Computed values

Q: What does r2SCAN give for Ti5Sn2C3 (space group R-3m)?
A: The plasma energy is 4.03 eV, the root mean square (RMS) electron velocity on the Fermi surface is 5.08 ×10⁵ m/s, the electrical resistivity times electron MFP is 16.4 ×10⁻¹⁶ Ω m², the smallest principal plasma frequency is 2.43 eV, the maximum plasma energy ħω_p is 4.63 eV and the ρλ along the most favorable axis is 12.6 ×10⁻¹⁶ Ω m².

Q: What does r2SCAN give for CaNiRuB2 (space group I-4m2)?
A: The plasma energy is 2.01 eV, the root mean square (RMS) electron velocity on the Fermi surface is 3.93 ×10⁵ m/s, the electrical resistivity times electron MFP is 51.4 ×10⁻¹⁶ Ω m², the smallest principal plasma frequency is 0.68 eV, the maximum plasma energy ħω_p is 2.41 eV and the ρλ along the most favorable axis is 36.2 ×10⁻¹⁶ Ω m².

Task: estimate the r2SCAN result for Sc2AsTe (space group R-3m).
Answer: plasma energy 3.73 eV, root mean square (RMS) electron velocity on the Fermi surface 5.02 ×10⁵ m/s, electrical resistivity times electron MFP 18.4 ×10⁻¹⁶ Ω m², smallest principal plasma frequency 2.59 eV, maximum plasma energy ħω_p 4.18 eV and ρλ along the most favorable axis 14.7 ×10⁻¹⁶ Ω m²

Task: estimate the r2SCAN result for CrCoAlB2 (space group Amm2).
Answer: plasma energy 1.81 eV, root mean square (RMS) electron velocity on the Fermi surface 2.29 ×10⁵ m/s, electrical resistivity times electron MFP 35.6 ×10⁻¹⁶ Ω m², smallest principal plasma frequency 0.91 eV, maximum plasma energy ħω_p 2.28 eV and ρλ along the most favorable axis 23.1 ×10⁻¹⁶ Ω m²